DFT results

[BEEF-vdW] hexagonal Cu2VGaO4 (P-6m2, #187), with the lattice vectors of Cu2AlGaO4: net magnetic moment = 0.25 μB/atom
[SevenNet-l3i5 (machine-learned potential)] hexagonal BaCo2Ge (P63/mmc, #194): bulk modulus = 81 GPa
[PBEsol] orthorhombic YGa3Al2N6 (C222, #21): elastic Debye temperature = 541.8 K
[PBEsol] hexagonal Co4RuNi (P-6m2, #187): volume = 11.0 Å³/atom